{"formula": "tetragonal Y2HfNbSi2", "sg": "P-4m2, #115", "xc": "PET-OMat-S (machine-learned potential)", "GH [GPa]": 36.51, "E_Hill [GPa]": 96.16, "stiffness matrix element C11 [GPa]": 111.7, "stiffness matrix element C12 [GPa]": 94.53, "stiffness matrix element C13 [GPa]": 57.22, "stiffness matrix element C33 [GPa]": 146.6}
{"formula": "rhombohedral Mg2Cd5S7", "sg": "R3m, #160", "xc": "HSE06", "cell volume per atom [Å³/atom]": 24.7}
{"formula": "In5Ni", "sg": "P4/mmm", "xc": "PBEsol", "remark": "without LO-TO splitting", "highest phonon wavenumber at q = 0 (without LO–TO splitting) [cm-1]": 153}
{"formula": "monoclinic Mg3VO4", "sg": "P2/c, #13", "case": "ε_biax = -3.6% in the (100) plane, all other strains zero", "xc": "r²SCAN", "total magnetic moment per atom [Bohr magnetons per atom]": 0.00}
{"formula": "Cd3Sn3S2Se4", "sg": "P-3m1", "xc": "r²SCAN", "lowest optical phonon frequency at Γ (imaginary shown as negative) [cm-1]": 36.49}
{"formula": "orthorhombic La3P2Se", "sg": "Immm, #71", "xc": "MACE-MPA-0 (machine-learned potential)", "GH [GPa]": 42.41, "E_Hill [GPa]": 106.3, "polycrystalline Poisson's ratio ν (Hill average)": 0.254, "polycrystalline longitudinal sound velocity [km s⁻¹]": 4.825, "polycrystalline transverse sound velocity [km s⁻¹]": 2.773, "Debye temperature from elastic constants [K]": 302.0}
{"formula": "tetragonal MoRuAu", "sg": "I4mm, #107", "xc": "PET-OMAD-S (machine-learned potential)", "remark": "doubtful: the cell is unstable against strain in DFT", "stiffness matrix element C11 [GPa]": 208.7, "stiffness matrix element C12 [GPa]": 332.7, "stiffness matrix element C13 [GPa]": 181.7, "stiffness matrix element C33 [GPa]": 283.4, "stiffness matrix element C44 [GPa]": 115.8}
{"formula": "hexagonal InLuZn", "sg": "P-62m, #189", "case": "at the lattice parameters of MgLuZn", "xc": "HSE06", "theoretical band gap Eg [eV]": 0.00}
{"formula": "tetragonal YRu2Ga2C", "sg": "P4/mmm, #123", "case": "at the lattice parameters of YFe2Ga2C", "xc": "rMS-RPBEl", "electronic density of states near the Fermi level (within about 0.2 eV) [states/eV per atom]": 0.475}
{"formula": "monoclinic MgZnZrTiN4", "sg": "P2/m, #10", "xc": "r²SCAN", "largest normal-mode wavenumber at the simulation cell's Brillouin-zone center [cm-1]": 691.7}
{"formula": "hexagonal EuSi2", "sg": "P6/mmm, #191", "xc": "HSE06", "remark": "not the ground state; doubtful: it relaxed to a cell whose proportions differ from the given one's by over 8%", "electronic density of states near the Fermi level (within about 0.2 eV) [states/eV per atom]": 0.418, "spin polarization ratio near the Fermi energy [%]": -16.19, "maximum local spin moment [μ_B]": 6.899}
{"formula": "tetragonal Ti4Ru", "sg": "I4/m, #87", "xc": "PET-MAD-S 1.6 (machine-learned potential)", "GH [GPa]": 58.18, "E_Hill [GPa]": 152.0, "stiffness matrix element C11 [GPa]": 212.3, "stiffness matrix element C12 [GPa]": 95.05, "stiffness matrix element C13 [GPa]": 82.16, "stiffness matrix element C33 [GPa]": 236.9}